Computed values

According to Meep, on r²SCAN, CrNi₆In in P4/mmm has a polarization extinction ratio (PER) of the wire grid at 248 nm of 21.7 dB and a 248 nm transmittance as a wire-grid polarizer of 43 %.